{"compound": "CuInPd", "space_group": "P2_1/m, no. 11", "method": "optB86b-vdW", "remark": "doubtful: it includes the strain energy of another functional's geometry", "enthalpy of formation [eV atom⁻¹]": -0.28}
{"compound": "Sn5Ge2Si3", "space_group": "R3m, no. 160", "system": "at 1 GPa", "method": "rev-vdW-DF2", "calculated bandgap energy [eV]": 0.00}
{"compound": "Zr4GaZnC2", "space_group": "P-6m2, no. 187", "method": "PBEsol", "electronic density of states near the Fermi level (within about 0.2 eV) [states/eV per atom]": 0.628, "Voigt–Reuss–Hill shear modulus [GPa]": 36.51, "E_VRH [GPa]": 99.83, "elastic modulus C11 [GPa]": 247.9, "elastic modulus C12 [GPa]": 93.62, "elastic modulus C13 [GPa]": 64.43}
{"compound": "InGaPSb", "space_group": "R3m, no. 160", "system": "+2.4% uniaxial strain along [0001]", "method": "r²SCAN", "lowest zone-center optical phonon frequency (negative if imaginary) [cm⁻¹]": 35.90}
{"compound": "Cd2Zn3S3Se2", "space_group": "R3m", "method": "Stillinger-Weber (force field)", "elastic modulus C44 [GPa]": 31.73, "ν (Hill average)": 0.301, "polycrystalline longitudinal sound velocity [km/s]": 4.931, "polycrystalline transverse sound velocity [km/s]": 2.632, "Debye temperature (elastic) [K]": 308.8}
{"compound": "NbPt2", "space_group": "Cmcm, no. 63", "method": "PBEsol", "enthalpy of formation [eV atom⁻¹]": -0.70}
{"compound": "silver metaborate (AgBO2)", "space_group": "C2/m, no. 12", "method": "AFQMC", "cohesive energy (E_coh) [eV atom⁻¹]": 5.213}
{"compound": "MoWC2", "space_group": "P6_3/mmc, no. 194", "method": "PBEsol", "volume per atom [Å^3/atom]": 10.3}
{"compound": "In5N2PAs2", "space_group": "R3m, no. 160", "method": "HSE06", "enthalpy of formation [eV atom⁻¹]": 0.05}
{"compound": "Cs6OPo2", "space_group": "P-3m1, no. 164", "method": "PBEsol", "lowest zone-center optical phonon frequency (negative if imaginary) [cm⁻¹]": 23.18, "relative permittivity εr (electronic contribution, averaged over directions)": 4.969, "mean long-wavelength refractive index": 2.229}
{"compound": "YAlGa", "space_group": "P-6m2, no. 187", "method": "PBEsol", "remark": "doubtful: it relaxed to a cell whose proportions differ from the given one's by over 8%", "lowest zone-center optical phonon frequency (negative if imaginary) [cm⁻¹]": 91.55, "phonon-induced electrical resistivity parallel to the basal plane at 300 K [μΩ cm]": 26.70, "phonon-limited resistivity along the c axis at 300 K [μΩ cm]": 26.52, "dimensionless electron–phonon coupling λel-ph": 0.432, "electron mean free path (EMFP) at 300 K [nm]": 6.666}
{"compound": "PbCd3S2Te2", "space_group": "P3m1, no. 156", "system": "on the lattice of HgCd3S2Te2", "method": "MACE-MPA-0 (machine-learned potential)", "remark": "without LO-TO splitting", "highest phonon wavenumber at q = 0 (without LO–TO splitting) [cm⁻¹]": 240}
{"compound": "Cu7AgO4", "space_group": "C2/m", "method": "PBEsol", "max. Γ phonon freq. (computed cell) [cm⁻¹]": 689.6}
{"compound": "Pb3Zn2S2Se3", "space_group": "R3m, no. 160", "system": "on the lattice of Pb3Sn2S2Se3", "method": "PBEsol", "remark": "without LO-TO splitting", "highest phonon wavenumber at q = 0 (without LO–TO splitting) [cm⁻¹]": 218}
{"compound": "ZrRu2Si2", "space_group": "I4/mmm", "system": "on the lattice of ZrNi2Si2", "method": "HSE06", "calculated bandgap energy [eV]": 0.00}
{"compound": "Be2CdZnTe4", "space_group": "P3m1", "method": "HISS+SOC", "remark": "without LO-TO splitting", "highest phonon wavenumber at q = 0 (without LO–TO splitting) [cm⁻¹]": 495}
{"compound": "HfSn2Te6", "space_group": "R-3, no. 148", "system": "at 2 GPa", "method": "optB88-vdW", "electronic density of states near the Fermi level (within about 0.2 eV) [states/eV per atom]": 0.772}
{"compound": "Cs2HgGeSe4", "space_group": "I-42m, no. 121", "method": "PBEsol", "ε(0)": 10.0}
{"compound": "TaZrV2N4", "space_group": "Pmm2, no. 25", "method": "PBEsol", "K0 [GPa]": 311}
{"compound": "CdZn4SSe4", "space_group": "I-4m2", "method": "r²SCAN", "enthalpy of formation [eV atom⁻¹]": -0.84}
{"compound": "CsVOBr3Cl", "space_group": "P1, no. 1", "method": "PBEsol", "remark": "doubtful", "CBM effective mass [m0]": 2.83}
{"compound": "dibarium diphosphate (Ba2P2O7)", "space_group": "C2/m, no. 12", "method": "PBEsol", "calculated bandgap energy [eV]": 4.81}
{"compound": "YCu4Zn2", "space_group": "I4/mmm, no. 139", "system": "+2.25% biaxial strain in the (001) plane", "method": "r²SCAN", "remark": "doubtful: two programs disagree under PBEsol", "strain energy per atom [meV atom⁻¹]": 10.03}
{"compound": "PtS2Cl6", "space_group": "P-1, no. 2", "method": "optB88-vdW", "volume per atom [Å^3/atom]": 24.9}
{"compound": "magnesium hexafluorotitanate (MgTiF6)", "space_group": "Fm-3m, no. 225", "method": "LDA", "volume per atom [Å^3/atom]": 13.7}
{"compound": "RuIrGa2", "space_group": "P4/mmm", "method": "PBEsol", "electronic density of states near the Fermi level (within about 0.2 eV) [states/eV per atom]": 0.455, "Fermi-surface average of vF [10⁵ m/s]": 5.284, "Voigt–Reuss–Hill shear modulus [GPa]": 103.4, "E_VRH [GPa]": 270.9, "elastic modulus C11 [GPa]": 374.9, "elastic modulus C12 [GPa]": 168.4}
{"compound": "La2AlSi", "space_group": "Amm2, no. 38", "method": "PET-OMAD-S (machine-learned potential)", "volume per atom [Å^3/atom]": 26.5}
{"compound": "WVSiGe3", "space_group": "Amm2, no. 38", "method": "PET-OMAD-S (machine-learned potential)", "K0 [GPa]": 172}
{"compound": "Pb2MgSnTe4", "space_group": "P2/m, no. 10", "method": "HSE06", "remark": "doubtful", "CBM effective mass [m0]": 0.22}
{"compound": "Nb4SiCN2", "space_group": "Pmm2, no. 25", "method": "PBEsol", "enthalpy of formation [eV atom⁻¹]": -0.52}
{"compound": "Ba2ZrTaO6", "space_group": "Fm-3m", "method": "r²SCAN", "remark": "without LO-TO splitting", "highest phonon wavenumber at q = 0 (without LO–TO splitting) [cm⁻¹]": 757}
{"compound": "AlSiCN", "space_group": "P3m1", "system": "at 2 GPa", "method": "PBEsol", "lowest zone-center optical phonon frequency (negative if imaginary) [cm⁻¹]": 242.1, "average κL at 300 K [W/m·K]": 305.3, "in-plane (⊥ c) lattice thermal conductivity at 300 K [W/m·K]": 340.4, "c-axis lattice thermal conductivity at 300 K [W/m·K]": 235.2, "directionally averaged lattice thermal conductivity at 300 K without isotope scattering [W/m·K]": 315.3}